{"formula": "reaction Mn(OH)(g) + e⁻ → Mn⁺(g) + OH⁻(g) + e⁻", "xc": "PBE0-D3(BJ)//ωB97X-D3(BJ)", "remark": "not checked against measurements", "0 K thermochemical limit for the reaction [eV]": 8.99}
{"formula": "gas-phase electron-impact dissociative ionization WCl + e⁻ → Cl⁺ + W + 2e⁻", "xc": "r2SCAN-D4//ωB97X-D3(BJ)", "remark": "not checked against measurements; a ground state's spin is unsure", "0 K thermochemical limit for the reaction [eV]": 17.27}